Simulation summary

[HSE06] Ag8Sn3(100) slab (space group C2/m), 4.5 Å thin film: N(E) within ~0.2 eV of E_F = 0.348 states/eV per atom
[vdW-DF3-opt1] V3Ru(001) slab (space group Cmcm), 8.4 Å thin film: N(E) within ~0.2 eV of E_F = 1.089 states/eV per atom
[HSE06] LaCo2Zn5 (space group Immm), (010) surface, 7.2 Å film (remark: doubtful): N(E) within ~0.2 eV of E_F = 0.369 states/eV per atom
[r²SCAN-L] Sc5Ag4Al (space group P4/mmm): N(E) within ~0.2 eV of E_F = 0.735 states/eV per atom
[optB88-vdW] Hf2Ge (space group I4/mcm): N(E) within ~0.2 eV of E_F = 0.415 states/eV per atom
[vdW-DF3-opt2] LaSc5Zn4 (space group P4/mmm): N(E) within ~0.2 eV of E_F = 1.086 states/eV per atom
[optB88-vdW] NbTi2SiC4(11-20) slab (space group P3m1), 6.5 Å thin film: N(E) within ~0.2 eV of E_F = 0.426 states/eV per atom
[HSE06] BaCuZn2(11-20) slab (space group R-3m), 6.4 Å thin film: N(E) within ~0.2 eV of E_F = 0.552 states/eV per atom